hydroxylated α-quartz SiO<sub>2</sub>(0001) (9.7 geminal OH/nm²), O atom (in CH2O; bonded to C, and to Si of the surface; accepting an H bond from O) of reacted HCHO (turned into CH3O2 (with OH from the slab, on Si)), adsorbed at an areal density of 0.70/nm² by HSE06 ΔSCF on r2SCAN+rVV10 geometries (remark: not checked against measurements; other products may be lower) → O 1s core-level shift with respect to C-bound O in gaseous HCHO -1.17 eV
amorphous In-Zn oxide (In:Zn = 1:1), O atom (of a hydroxyl; neighbours Zn at 1.96 Å (which has 4 O), Zn at 2.03 Å (5 O), Zn at 2.04 Å (4 O); H at 1.031 Å; 1.03 Å from the defect) at interstitial H (charge -1; as a hydroxyl; nearest metals Zn at 2.5 Å, Zn at 2.6 Å, Zn at 2.7 Å, In at 2.8 Å and Zn at 3.0 Å) by HSE06 ΔSCF on r2SCAN geometries (remark: a learned potential made the glass; it may ionize in a larger cell; metals trap two of the electrons, and in HSE06 such forms are almost never as stable as charge +1; includes a lasting rearrangement of the glass; without the cell's charged background, about 0.2 eV higher per unit of positive charge) → ΔBE(O 1s) relative to the O mean in the defect-free film 0.86 eV
Mo(110), with half a layer of O in threefold hollows (2×1), O atom (bonded to C; O-C 1.13 Å) of intact adsorbed Mo(CO)6, coverage 0.89 per nm² by r2SCAN ΔSCF on r2SCAN+rVV10 geometries (remark: not checked against measurements; at best metastable, as a reacted form is lower) → O 1s XPS chemical shift (work function of the adsorbate-free surface added) from O bound to C in gas-phase molybdenum hexacarbonyl -1.60 eV, initial-state part of the O 1s shift (relative to O bonded to C in gaseous hexacarbonylmolybdenum, after adding the adsorbate-free surface's work function) 0.38 eV, final-state (screening) part of the O 1s shift (relative to O bonded to C in gaseous hexacarbonylmolybdenum, after adding the adsorbate-free surface's work function) -1.98 eV
a-Hf<sub>0.5</sub>Zr<sub>0.5</sub>O<sub>2</sub>/a-SiO<sub>2</sub> stack, O atom (bonded to 1 Si at 1.67 Å and 2 Zr at 2.18 Å; 0.6 Å into the amorphous Hf0.5Zr0.5O2 from the interface) in a stack by r2SCAN ΔSCF on HSE06 geometries (remark: atoms' shifts narrowly missed their lab check; one small model of the interface) → O 1s chemical shift from the average binding energy in the bulk-like region of the amorphous Hf<sub>0.5</sub>Zr<sub>0.5</sub>O<sub>2</sub> 1.35 eV
monoclinic HfO<sub>2</sub>, O interstitial, charge 0, on the O site with 3 Hf at 2.04 to 2.14 Å, atom: O with 1 O at 1.49 Å and 3 Hf at 2.15 to 2.28 Å, bonded to the defect's own O by HSE06 ΔSCF on r2SCAN geometries (remark: such values missed their lab check) → O 1s core-level shift relative to the same site in the perfect crystal 2.77 eV, ΔE<sub>B</sub>(O 1s) relative to the perfect-crystal O site average 2.51 eV
amorphous InGaZnO4, O atom (of a hydroxyl; neighbours Zn at 1.94 Å (which has 4 O), In at 2.09 Å (5 O); H at 0.972 Å; 0.97 Å from the defect) at interstitial H (charge +1; as a hydroxyl; nearest metals In at 2.6 Å, Ga at 2.7 Å, Zn at 2.7 Å, Zn at 2.8 Å and Ga at 3.0 Å) by HSE06 ΔSCF on r2SCAN geometries (remark: a learned potential made the glass; without the cell's charged background, about 0.2 eV higher per unit of positive charge) → ΔBE(O 1s) relative to the O mean in the defect-free film 1.08 eV
Al<sub>2</sub>O<sub>3</sub>/Ga-terminated GaAs(001), O atom (bonded to 2 Al at 1.69 to 1.71 Å with an angle of 157°; 1.9 Å into the amorphous Al2O3 from the interface) in a stack by r2SCAN ΔSCF on HSE06 geometries (remark: atoms' shifts narrowly missed their lab check; one small model of the interface) → O 1s chemical shift from the average binding energy in the bulk-like region of the amorphous Al<sub>2</sub>O<sub>3</sub> -2.13 eV
m-HfO<sub>2</sub>(010) with TiN(001) top and bottom electrodes and 3.7 additional O atoms per nm², O atom (bonded to 1 Ti at 1.94 Å and 2 Hf at 2.02 to 2.29 Å; 5.2 Å from the defect's centre; 2.0 Å into the monoclinic HfO2(010) from the electrode's outer plane) at an O vacancy (4.3 Å into the monoclinic HfO2(010) from the electrode's outer plane) in a stack by PBEsol ΔSCF on r2SCAN geometries (remark: atoms' shifts narrowly missed their lab check; one small model of the interface; includes a wider rearrangement of the stack) → O 1s core-level shift relative to the same atom in the defect-free structure 0.40 eV, O 1s ΔBE, initial-state part (with defect minus without, same atom) 0.25 eV, final-state contribution to the O 1s core-level shift relative to the same atom without the defect 0.15 eV